At the harmonic transition-state theory on RPBE//rev-vdW-DF2 level, MoO2Br2(ads) → MoOBr2(ads) + O(ads) on Mo(110) at a Br precoverage of 3.6 nm⁻² (1.12 nm² of surface per periodic cell) (remark: the layer rearranges into a higher form than its reference, and a lower one may exist; may be too fast, as any rise to the separated fragments isn't counted) shows a log10 γ (reaction probability per gas-phase collision with the surface, no blocking by the layer, 300 °C) of 0.0.
According to harmonic transition-state theory on r²SCAN+rVV10//rev-vdW-DF2, HCOOH* dissociation to HCOO* and H* on the PhEt-covered Ru(0001) surface (1.3 PhEt/nm²) (1.59 nm² cell, PhEt: ethylbenzene) (remark: the same calculation in rev-vdW-DF2 missed its lab check on clean surfaces' barriers; any barrier to entering the layer is left out) has a log10 γ (reaction probability per gas-phase collision with the surface, no blocking by the layer, 300 °C) of 0.0.
At the harmonic transition-state theory on optB88-vdW//rev-vdW-DF2 level, the reaction Rh(cod)(Cp)* → Rh(Cp)* + cod* on Rh(111) precovered with 5.1 O per nm² (1.57 nm² cell, cod: 1,5-cyclooctadiene) (remark: the same calculation in rev-vdW-DF2 missed its lab check on clean surfaces' barriers; any barrier to entering the layer is left out; DFT didn't follow the whole path; may be too fast, as any rise to the separated fragments isn't counted) shows a log10 γ (reaction probability per gas-phase collision with the surface, no blocking by the layer, 300 °C) of -4.8.